Within r²SCAN on HSE06 geometries, a Mn-for-Al substitution (MnAl) in alpha-alumina (charge 0, spin 2, about C1 symmetry, nucleus: O with 3 Al at 1.83 to 1.97 Å and 1 Mn at 2.07 Å, 2.07 Å from the atom with the most spin) (remark: in a test radical the isotropic part was over 25% off the all-electron value) is found to have a ¹⁷O isotropic hyperfine coupling constant of -11.3 MHz and an A_dip(¹⁷O) (A∥ = A_iso + 2A_dip) of -1.80 MHz.

Within PBEsol on HSE06 geometries, a La–Ga defect pair (LaZr–GaHf) in HfZrO4 (HZO) [Pc, #7] (polar orthorhombic phase, Hf and Zr in alternate (001) planes, charge -1, spin 1/2, about C1 symmetry, nucleus: O with 2 Zr at 2.05 to 2.16 Å and 1 Hf at 2.13 Å, 2.68 Å from the atom with the most spin) (remark: this charge is never the stable one) is found to have a ¹⁷O isotropic hyperfine coupling constant of -1.43 MHz, an A_dip(¹⁷O) (A∥ = A_iso + 2A_dip) of -4.18 MHz, a quadrupolar coupling constant χ of oxygen-17 of 1.28 MHz and a ∫(ρ↑ − ρ↓) dV over the atom's Voronoi cell of 0.025 electrons.

Within r²SCAN on HSE06 geometries, a Mn-for-Zr substitution (MnZr) in baddeleyite (zirconia) (charge -1, spin 2, about C1 symmetry, nucleus: O with 3 Zr at 2.07 to 2.13 Å, 2.78 Å from the atom with the most spin) (remark: in a test radical the isotropic part was over 25% off the all-electron value) is found to have a ¹⁷O isotropic hyperfine coupling constant of -2.12 MHz and an A_dip(¹⁷O) (A∥ = A_iso + 2A_dip) of -0.94 MHz.

Al on Si's site next to Si on Hf's site in HfSiO4 [I41/amd] (charge -2, spin 1/2, about C1 symmetry, nucleus: O with 2 Si at 1.65 to 1.76 Å and 1 Hf at 2.35 Å, 1.76 Å from the atom with the most spin) was studied in PBEsol on HSE06 geometries, where its ¹⁷O isotropic hyperfine coupling constant equals -85.7 MHz, its A_dip(¹⁷O) (A∥ = A_iso + 2A_dip) equals -7.39 MHz, its quadrupolar coupling constant χ of oxygen-17 equals -4.49 MHz and its ∫(ρ↑ − ρ↓) dV over the atom's Voronoi cell equals 0.052 electrons.

Within HSE, an O monovacancy (VO) in InGaZnO4 (IGZO) [P2/m, #10] (Ga and Zn ordered in rows, charge +1, spin 1/2, on the O site with 3 In and 1 Zn at a mean 2.12 Å, about Cs symmetry, nucleus: O with 1 Zn at 2.03 Å and 3 In at 2.13 to 2.19 Å, 3.94 Å from the atom with the most spin) (remark: this charge is never the stable one) is found to have a ¹⁷O isotropic hyperfine coupling constant of -70.7 MHz, an A_dip(¹⁷O) (A∥ = A_iso + 2A_dip) of -10.1 MHz, a quadrupolar coupling constant χ of oxygen-17 of 1.53 MHz, a quadrupole asymmetry parameter of 0.15, a ∫(ρ↑ − ρ↓) dV over the atom's Voronoi cell of 0.068 electrons and a PAW-sphere s spin population of the atom of 0.008 electrons.

Within PBEsol on HSE06 geometries, a N–N defect pair (NO–NO) in o-hafnium oxide [Pca21, #29] (charge +3, spin 1/2, on the O site with 3 Hf at a mean 2.10 Å and the O site with 4 Hf at a mean 2.18 Å, about C1 symmetry, nucleus: O with 3 Hf at 2.04 to 2.16 Å, 2.62 Å from the atom with the most spin) (remark: the electron may be partly the host's own) is found to have a ¹⁷O isotropic hyperfine coupling constant of -9.06 MHz, an A_dip(¹⁷O) (A∥ = A_iso + 2A_dip) of -4.59 MHz, a quadrupolar coupling constant χ of oxygen-17 of 0.76 MHz and a ∫(ρ↑ − ρ↓) dV over the atom's Voronoi cell of 0.030 electrons.

A Bi-for-Y substitution (BiY) in cubic yttrium oxide (charge -3, spin 1/2, on the Y site with 6 O at a mean 2.28 Å, about C1 symmetry, nucleus: O with 3 Y at 2.14 to 2.26 Å, 3.26 Å from the atom with the most spin) was studied in PBEsol on HSE06 geometries (remark: this charge is never the stable one), where its ¹⁷O isotropic hyperfine coupling constant equals -8.80 MHz, its A_dip(¹⁷O) (A∥ = A_iso + 2A_dip) equals -1.95 MHz, its quadrupolar coupling constant χ of oxygen-17 equals -1.16 MHz and its ∫(ρ↑ − ρ↓) dV over the atom's Voronoi cell equals 0.020 electrons.

A Zn–Fe defect pair (ZnGa–FeGa) in monoclinic gallium oxide (charge +2, spin 3, on the Ga site with 4 O at a mean 1.84 Å and the Ga site with 6 O at a mean 2.00 Å, about C1 symmetry, nucleus: O with 3 Ga at 1.87 to 2.04 Å, 5.77 Å from the atom with the most spin) was studied in DD-PBE0 on HSE06 geometries (remark: the ground state is unsure), where its ¹⁷O isotropic hyperfine coupling constant equals -11.0 MHz, its A_dip(¹⁷O) (A∥ = A_iso + 2A_dip) equals -8.09 MHz and its ∫(ρ↑ − ρ↓) dV over the atom's Voronoi cell equals 0.287 electrons.

A Ti–Na defect pair (TiMg–NaMg) in MgO (magnesium oxide) (charge -1, spin 1, about C2v symmetry, nucleus: O with 6 Mg at 2.08 to 2.13 Å, 4.72 Å from the atom with the most spin, mean of 4 alike) was studied in HSE, where its ¹⁷O isotropic hyperfine coupling constant equals -0.28 MHz, its A_dip(¹⁷O) (A∥ = A_iso + 2A_dip) equals -0.12 MHz, its quadrupolar coupling constant χ of oxygen-17 equals 0.23 MHz, its quadrupole asymmetry parameter equals 0.67 and its ∫(ρ↑ − ρ↓) dV over the atom's Voronoi cell equals 0.001 electrons.

An In–Al defect pair (InSn–AlSn) in rutile tin dioxide [P42/mnm, #136] (charge -1, spin 1/2, about Cs symmetry, nucleus: O with 1 Al at 1.95 Å and 2 Sn at 2.05 to 2.06 Å, 2.68 Å from the atom with the most spin, mean of 2 alike) was studied in HSE, where its ¹⁷O isotropic hyperfine coupling constant equals -3.94 MHz, its A_dip(¹⁷O) (A∥ = A_iso + 2A_dip) equals -5.01 MHz, its quadrupolar coupling constant χ of oxygen-17 equals 5.65 MHz, its quadrupole asymmetry parameter equals 0.38, its ∫(ρ↑ − ρ↓) dV over the atom's Voronoi cell equals 0.026 electrons and its PAW-sphere s spin population of the atom equals 0.001 electrons.

An O–B defect pair (ON–BSi) in sinoite (disilicon dinitride oxide) (charge +1, spin 1/2, about C1 symmetry, nucleus: O with 1 B at 1.35 Å and 1 Si at 1.66 Å, 2.47 Å from the atom with the most spin) was studied in DD-PBE0 on HSE06 geometries, where its ¹⁷O isotropic hyperfine coupling constant equals -8.81 MHz, its A_dip(¹⁷O) (A∥ = A_iso + 2A_dip) equals -5.80 MHz, its quadrupolar coupling constant χ of oxygen-17 equals -6.17 MHz and its ∫(ρ↑ − ρ↓) dV over the atom's Voronoi cell equals 0.030 electrons.

Within DD-PBE0 on HSE06 geometries, a K–Ge defect pair (K_i–Ge_Si) in low quartz (silica) (charge 0, spin 1/2, about C1 symmetry, nucleus: O with 1 Si at 1.60 Å, 1 Ge at 1.83 Å and 1 K at 2.88 Å, 1.83 Å from the atom with the most spin) (remark: this charge is never the stable one) is found to have a ¹⁷O isotropic hyperfine coupling constant of -17.4 MHz, an A_dip(¹⁷O) (A∥ = A_iso + 2A_dip) of -3.74 MHz, a quadrupolar coupling constant χ of oxygen-17 of -5.81 MHz and a ∫(ρ↑ − ρ↓) dV over the atom's Voronoi cell of 0.020 electrons.

Within DD-PBE0 on HSE06 geometries, a Ru-for-Zn substitution (RuZn) in ZnO (zinc oxide) (charge 0, spin 2, about Cs symmetry, nucleus: O with 3 Zn at 1.95 to 1.98 Å and 1 Ru at 2.08 Å, 2.08 Å from the atom with the most spin, mean of 2 alike) is found to have a ¹⁷O isotropic hyperfine coupling constant of -12.5 MHz, an A_dip(¹⁷O) (A∥ = A_iso + 2A_dip) of -1.05 MHz, a quadrupolar coupling constant χ of oxygen-17 of 0.73 MHz and a ∫(ρ↑ − ρ↓) dV over the atom's Voronoi cell of 0.178 electrons.

Within r²SCAN on HSE06 geometries, a Ti–N defect pair (TiIn–NO) in bixbyite indium oxide (charge +3, spin 1/2, on the In site with 6 O at a mean 2.19 Å, about C1 symmetry, nucleus: O with 4 In at 2.11 to 2.27 Å, 3.41 Å from the atom with the most spin) (remark: in a test radical the isotropic part was over 25% off the all-electron value) is found to have a ¹⁷O isotropic hyperfine coupling constant of -3.32 MHz and an A_dip(¹⁷O) (A∥ = A_iso + 2A_dip) of -2.83 MHz.

A vacancy–F defect pair (VSi–FO) in zircon (ZrSiO4) (charge 0, spin 1/2, about Cs symmetry, nucleus: O with 1 O at 1.31 Å and 2 Zr at 2.17 to 2.84 Å, with the most spin, mean of 2 alike) was studied in r²SCAN on HSE06 geometries (remark: in a test radical the isotropic part was over 25% off the all-electron value), where its ¹⁷O isotropic hyperfine coupling constant equals -65.4 MHz and its A_dip(¹⁷O) (A∥ = A_iso + 2A_dip) equals -86.0 MHz.

Within PBEsol on HSE06 geometries, Y on Ti's site in rutile TiO2 [P42/mnm] (charge 0, spin 1/2, about C1 symmetry, nucleus: O with 3 Ti at 1.94 to 2.00 Å, 2.76 Å from the atom with the most spin) is found to have a ¹⁷O isotropic hyperfine coupling constant of -2.89 MHz, an A_dip(¹⁷O) (A∥ = A_iso + 2A_dip) of -4.79 MHz and a ∫(ρ↑ − ρ↓) dV over the atom's Voronoi cell of 0.029 electrons.